First-principles data

Q: What does ωB97M-V//r2SCAN+rVV10 give for HF adsorbed on chlorinated monoclinic HfO2(-111), with 2.3 terminal Cl and 6.9 bridging Cl per nm² (coverage 0.76 per nm², intact) (remark: not checked against measurements; at best metastable, as a reacted form is lower in r2SCAN+rVV10)?
A: The ΔE_ads (negative means binding) is -0.34 eV.

Task: estimate the PBEsol result for interstitial carbon (Cᵢ) diffusion in c-Si (path: the lowest for long-range travel, charge 0) (remark: the same calculation in r2SCAN missed its lab check).
Answer: lowest principal value of the elastic dipole difference, saddle point minus orientation-averaged ground state (positive = expansive) -12.3 eV, middle eigenvalue of ΔP = P_saddle − ⟨P_ground state⟩, with ⟨ ⟩ the average over orientations (positive for lattice expansion) -0.2 eV and max. principal value of the migration dipole tensor, transition state minus orientational average of the ground state (> 0 for expansion) 3.4 eV

Q: What does PBE0-D3(BJ) give for the gas-phase reaction TaCl4(NMe2) → TaHCl4 + MeN=CH2 (remark: not checked against measurements)?
A: The reaction enthalpy ΔH_r at T = 298 K is 216.1 kJ/mol and the entropy of reaction at 298 K and 1 bar is 164 J/(mol K).

Q: What does ωB97M-V//ωB97X-D3(BJ) give for gaseous TeCl3 (name: tellurium trichloride) (remark: not checked against measurements)?
A: The vertical IE is 9.36 eV, the IP_ad is 7.78 eV, the vertical electron affinity is 3.04 eV and the anion VDE is 4.01 eV.

Task: estimate the rev-vdW-DF2//r2SCAN+rVV10 result for the etch step *Mo + *OH + HCl(g) → *Mo-Cl + H2O(g) (HCl turning OH into H2O; once the site has reacted with 1 HCl) on Mo(110), with half a layer of O in threefold hollows (2×1) (cell area 1.12 nm²) (remark: not checked against measurements).
Answer: activation energy from the adsorbed state 0.43 eV, ΔE_TS (relative to the separated reactants) -0.01 eV and reverse barrier height referenced to the adsorbed products 0.98 eV

Task: estimate the optB88-vdW//rev-vdW-DF2 result for the reaction CH3CHCH* → CH3CHC* + H* on Al-terminated Al3Ti(110) (remark: not checked against measurements).
Answer: reaction energy with each species adsorbed separately 0.03 eV

Q: What does r2SCAN+rVV10 give for a single Co adatom on 3% biaxially tensile-strained Cu(111)?
A: The d(ad–Cu), shortest, most stable site is 2.37 Å, the z_ad − z_top(clean) at the lowest-energy site is 1.78 Å, the QTAIM (Bader) charge at the minimum-energy site is 0.18 e, the abs(m_s) of the adatom from Hirshfeld partitioning, lowest-energy adsorption site is 2.14 μ_B and the hcp-site energy referenced to the fcc site is 0.007 eV.

Q: What does TASK on r2SCAN geometries give for bismuth-doped SiGe (F-43m) with a dopant concentration of 7.3×10²⁰ atoms/cm³ (3.12% of the germanium replaced) (ordered alloy, periodic dopants in charge state q = 0, undoped lattice parameters from r2SCAN, w/o SOC) (remark: the same calculation in HSE06 missed its lab check; the mass is rough, as the band is strongly mixed)?
A: The optical m* for n-type carriers is 0.345 mₑ and the intraband plasma frequency is 1.71 eV.

Q: What does ωB97M-V/SMD//B3LYP-D4 give for the first intermediate in the aqueous cleavage of the Si-O bond of Si(OSi(OH)3)(OH)2-OSi(OH)3 (a cluster model of SiO2) by HF2⁻ (3 further explicit waters, etchant at 1 mol/L, associative path; at this point: adduct)?
A: The Wiberg bond order (WBO) of the silicon–oxygen bond to the leaving group is 0.55, the IAO partial charge of the central Si is 1.92 e, the leaving-oxygen IAO charge is -1.05 e and the Wiberg bond order (WBO) of the new silicon–fluorine bond is 0.48.

Q: What does unimolecular rate theory on PBE0-D3(BJ) give for gaseous Ru(Me-amd)2(CO)2 (10 Pa in 100 Pa of N2, Me-amd: N,N'-dimethylacetamidinate) (remark: the same calculation in ωB97M-V missed its lab check on main-group rates)?
A: The log k upper limit (base 10, k in s⁻¹) for total one-step unimolecular decomposition at 100 °C is -6.9, the log k upper limit (base 10, k in s⁻¹) for total one-step unimolecular decomposition at 200 °C is -1.3, the log k upper limit (base 10, k in s⁻¹) for total one-step unimolecular decomposition at 300 °C is 2.1, the log k upper limit (base 10, k in s⁻¹) for total one-step unimolecular decomposition at 400 °C is 4.5 and the lower-limit temperature for total one-step unimolecular decomposition at 0.01 s⁻¹ is 185 °C.

Q: What does scalar-relativistic ωB97M-V give for a free pair of neutral helium and hafnium atoms (lowest electronic state found, unrestricted calculation) (remark: unlike r2SCAN's)?
A: The excess of α over β electrons at an interatomic distance of 0.1 Å is 4, the excess of α over β electrons at an interatomic distance of 0.125 Å is 4, the excess of α over β electrons at an interatomic distance of 0.15 Å is 4, the excess of α over β electrons at an interatomic distance of 0.2 Å is 4 and the excess of α over β electrons at an interatomic distance of 0.4 Å is 2.

Task: estimate the LC-ωPBE-D3(BJ)/SMD//B3LYP-D4 with no outer waters result for the aqueous conversion of [Co(NH3)3(OH)]⁺ (tetrahedral, quartet) to [Co(NH3)3(OH)(H2O)]⁺ (square pyramidal, doublet) (balanced by liquid water) (remark: not checked against measurements).
Answer: standard Gibbs energy difference (products − reactants) at 25 °C 55.7 kJ/mol